Calculated properties

gas-phase reaction GeCl3(NMe2) → GeHCl3 + MeN=CH2 by CCSD(T)//PBE0-D3(BJ) (remark: not checked against measurements) => reaction enthalpy at 298 K 118.1 kJ/mol
gas-phase reaction Al(N(CH3)2)2Cl → Al(N(CH3)2)(CH3N)Cl + CH3 by ωB97M(2)//PBE0-D3(BJ) (remark: not checked against measurements) => reaction enthalpy at 298 K 372.0 kJ/mol
gas-phase abstraction Ru(C2H5)Cp(CO)2 + OH → Ru(C2H4)Cp(CO)2 + H2O by r2SCAN-D4//ωB97X-D3(BJ) (remark: the same calculation in ωB97M-V missed its lab check on transition metals' reaction enthalpies) => reaction enthalpy at 298 K -118.9 kJ/mol
gas-phase reaction Zr(iPr)Cl3 → ZrHCl3 + propene by PBE0-D3(BJ) (remark: not checked against measurements) => reaction enthalpy at 298 K 140.2 kJ/mol, reaction entropy at 298 K and 1 bar 156 J/(mol K)
gas-phase reaction Hf(CH3O)3Cp + B(OH)(OSiH3)2 → Hf(OB(OSiH3)2)(CH3O)3 + CpH, second reactant: a molecular model of boron's hydroxyl; surface modeled: silica by ωB97M-V//ωB97X-D3(BJ) (remark: not checked against measurements) => reaction enthalpy at 298 K -1.5 kJ/mol, Gibbs energy of reaction at 100 °C and 1 bar -2.8 kJ/mol, Gibbs energy of reaction at 200 °C and 1 bar -2.3 kJ/mol, Gibbs energy of reaction at 300 °C and 1 bar -1.6 kJ/mol, Gibbs energy of reaction at 400 °C and 1 bar -0.7 kJ/mol
the gas-phase silylation ZnCl2 + SiH2Cl2 → Zn(SiHCl2)Cl + HCl by PBE0-D3(BJ)//ωB97X-D3(BJ) (remark: not checked against measurements) => reaction enthalpy at 298 K 84.2 kJ/mol
gas-phase reaction Hf(CH3O)3Cp + Si(O)(OSiH3)2 → Hf(OSi(OCH3)(OSiH3)2)(CH3O)2Cp, second reactant: a molecular model of a silanone, which is an Si=O; surface modeled: silica by ωB97M-V//ωB97X-D3(BJ) (remark: not checked against measurements) => reaction enthalpy at 298 K -341.7 kJ/mol, Gibbs energy of reaction at 100 °C and 1 bar -261.6 kJ/mol, Gibbs energy of reaction at 200 °C and 1 bar -239.8 kJ/mol, Gibbs energy of reaction at 300 °C and 1 bar -218.2 kJ/mol, Gibbs energy of reaction at 400 °C and 1 bar -196.7 kJ/mol
the gas-phase reaction SiMe3(OEt) → SiHMe3 + MeCHO by CCSD(T)//PBE0-D3(BJ) (remark: not checked against measurements) => reaction enthalpy at 298 K 168.6 kJ/mol
gas-phase reaction HfCl3(O2CH) → HfHCl3 + CO2 by ωB97M-V//PBE0-D3(BJ) in PySCF (remark: not checked against measurements) => reaction enthalpy at 298 K 181.4 kJ/mol
gas-phase reaction CoHBr → Co + HBr by PBE0-D3(BJ) (remark: not checked against measurements) => reaction enthalpy at 298 K 210.4 kJ/mol, reaction entropy at 298 K and 1 bar 106 J/(mol K)
gas-phase reaction MoO2Br2 + SiH(OSiH3)3 → Mo(OSi(OSiH3)3)(OH)Br2, second reactant: a molecular model of a hydride; surface modeled: silica by PW6B95-D3(BJ)//ωB97X-D3(BJ) (remark: not checked against measurements; the new group bends back onto the metal, which a surface may not allow) => reaction enthalpy at 298 K -140.7 kJ/mol
gas-phase reaction AlH(CH3)I → AlHI + CH3 by RPBE//PBE0-D3(BJ) (remark: not checked against measurements) => reaction enthalpy at 298 K 300.0 kJ/mol
gas-phase reaction BCl2(OiPr) → BCl2(OH) + propene by PBE0-D3(BJ) (remark: not checked against measurements) => reaction enthalpy at 298 K 76.6 kJ/mol, reaction entropy at 298 K and 1 bar 173 J/(mol K)
gas-phase reaction NbH(OEt)4 → Nb(OEt)3 + EtOH by r2SCAN-D4//PBE0-D3(BJ) (remark: not checked against measurements) => reaction enthalpy at 298 K 248.4 kJ/mol
gas-phase reaction ZnCl(NEtMe) → ZnHCl + MeN=CHMe by PBE0-D3(BJ) (remark: not checked against measurements) => reaction enthalpy at 298 K 82.9 kJ/mol, reaction entropy at 298 K and 1 bar 146 J/(mol K)
gas-phase reaction RuCp2 + SiH(NH2)3 → RuHCp + Si(NH2)3(cyclo[CHCHCHCHCH]), second reactant: a molecular model of a hydride on nitride; surface modeled: silicon nitride by ωB97M-V//ωB97X-D3(BJ) (remark: not checked against measurements) => reaction enthalpy at 298 K 339.0 kJ/mol, Gibbs energy of reaction at 100 °C and 1 bar 317.1 kJ/mol, Gibbs energy of reaction at 200 °C and 1 bar 311.6 kJ/mol, Gibbs energy of reaction at 300 °C and 1 bar 306.2 kJ/mol, Gibbs energy of reaction at 400 °C and 1 bar 300.8 kJ/mol
gas-phase protolysis Ir(acac)(cod) + HCl → Ir(cod)Cl + Hacac, Hacac: acetylacetone (enol), acac: acetylacetonate, cod: 1,5-cyclooctadiene by PW6B95-D3(BJ)//ωB97X-D3(BJ) (remark: the same calculation in ωB97M-V missed its lab check on transition metals' reaction enthalpies) => reaction enthalpy at 298 K 59.7 kJ/mol
gas-phase reaction SbH2(NiPr2) → SbH2(NHiPr) + propene by ωB97M-V//PBE0-D3(BJ) (remark: not checked against measurements) => reaction enthalpy at 298 K 62.1 kJ/mol, Gibbs energy of reaction at 298 K and 1 bar 6 kJ/mol, Gibbs energy of reaction at 500 K and 1 bar -34 kJ/mol, Gibbs energy of reaction at 700 K and 1 bar -73 kJ/mol
gas-phase reaction SiI3OCH(CH2N(CH3)2)(CH3) → CH3N(CH3)CH2CHCH2 + SiI3OH by RPBE//PBE0-D3(BJ) (remark: not checked against measurements) => reaction enthalpy at 298 K 15.7 kJ/mol
the gas-phase reaction TiCp(NMe2)3 + H2O → TiCp(NMe2)2(OH) + HNMe2 by PBE0-D3(BJ) (remark: not checked against measurements) => reaction enthalpy at 298 K -51.1 kJ/mol, reaction entropy at 298 K and 1 bar 24 J/(mol K)
gas-phase reaction Al(OMe)3 + H2S → Al(OMe)2(SH) + MeOH by ωB97M(2)//PBE0-D3(BJ) (remark: not checked against measurements) => reaction enthalpy at 298 K 21.4 kJ/mol
the gas-phase protolysis TiBr4 + CH3OH → Ti(CH3O)Br3 + HBr by CCSD(T)//ωB97X-D3(BJ) (remark: the same calculation in ωB97M-V missed its lab check on transition metals' reaction enthalpies) => reaction enthalpy at 298 K -16.4 kJ/mol
gas-phase reaction TiCpH(NMe2)2 → TiCp(NMe2) + HNMe2 by r2SCAN-D4//PBE0-D3(BJ) (remark: not checked against measurements) => reaction enthalpy at 298 K 210.8 kJ/mol
gas-phase reaction Si(CH3)3(OCH3) + SiH(NH2)3 → SiH(CH3)3 + Si(NH2)3(OCH3), second reactant: a molecular model of a hydride on nitride; surface modeled: silicon nitride by CCSD(T)//ωB97X-D3(BJ) (remark: not checked against measurements) => reaction enthalpy at 298 K -14.0 kJ/mol